Calculated properties

ωB97X-D3(BJ) predicts that gaseous Al(CH3CH(CH3)O)(NH2NH)(CH3) has a permanent dipole moment of 2.34 D.
ωB97X-D3(BJ) predicts that gaseous WO2ClF has a permanent dipole moment of 1.78 D.
ωB97X-D3(BJ) gives gaseous SiBr2F2 a permanent dipole moment of 0.81 D.
ωB97X-D3(BJ) gives gaseous SiHI2OC(CH3)(O) a permanent dipole moment of 2.55 D.
ωB97M-V without VV10//ωB97X-D3(BJ) predicts that gaseous YCp2H (name: bis(cyclopentadienyl)hydridoyttrium) has a total dipole moment of 2.45 D.
ωB97X-D3(BJ) gives gaseous Rh(C2H5)(acac)(cod)I (acac: acetylacetonate, cod: 1,5-cyclooctadiene) a permanent dipole moment of 5.81 D.
rev-vdW-DF2 gives gaseous Zr(iPr-amd)2Cl2 (from the solid, SG P21/c, 8 formula units in the primitive cell) a total dipole moment of 5.68 D, a mean Zr-Cl bond length of 2.419 Å and a mean Zr-N bond length of 2.235 Å.
ωB97X-D3(BJ) gives gaseous RhH(acac)(CH3)(cod) (acac: acetylacetonate, cod: 1,5-cyclooctadiene) (remark: a species has a lower, rearranged form) a permanent dipole moment of 2.27 D.
ωB97X-D3(BJ) predicts that gaseous Ti(CH2)Cl3 has a permanent dipole moment of 2.14 D.
rev-vdW-DF2 gives gaseous Ta(C8H16N2)(C5Me5)(NHtBu) (C8H16N2 has SMILES C=C([N-]C(C)C)[N-]C(C)C) (from the solid, SG P21/c, 4 formula units in the primitive cell) a total dipole moment of 3.58 D, a mean Ta-N bond length of 2.035 Å and a mean Ta-C bond length of 2.438 Å.
ωB97X-D3(BJ) predicts that gaseous SiH2ISiCl3 has a permanent dipole moment of 1.24 D.
ωB97X-D3(BJ) predicts that gaseous Ti(C2H5)2Cl2 has a permanent dipole moment of 2.42 D.
ωB97X-D3(BJ) predicts that gaseous WH3F3 has a permanent dipole moment of 1.42 D.
ωB97X-D3(BJ) gives gaseous Co(OSi(OH)3)Cp a permanent dipole moment of 1.61 D.
ωB97X-D3(BJ) predicts that gaseous RuH(CH3)CpBr(CO) (remark: a species has a lower, rearranged form) has a permanent dipole moment of 5.98 D.
ωB97M-V without VV10//ωB97X-D3(BJ) predicts that gaseous P(NEt2)2(OH) (name: bis(diethylamino)(hydroxy)phosphine) has a total dipole moment of 0.79 D.
ωB97X-D3(BJ) predicts that gaseous W(CH3C(O)O)F5 has a permanent dipole moment of 2.75 D.
rev-vdW-DF2 gives gaseous V(acac)3 (from the crystal with space group P21/c) a total dipole moment of 0.65 D, a lowest harmonic frequency of 20 cm^-1 and a mean V-O bond length of 1.969 Å.
ωB97M-V without VV10//ωB97X-D3(BJ) gives gaseous MnCp(CO)2(NH3) (name: amminedicarbonyl(cyclopentadienyl)manganese) a total dipole moment of 4.75 D.
ωB97X-D3(BJ) gives gaseous RhH(CH3O)(hfac)(CO) (hfac: hexafluoroacetylacetonate) a permanent dipole moment of 0.92 D.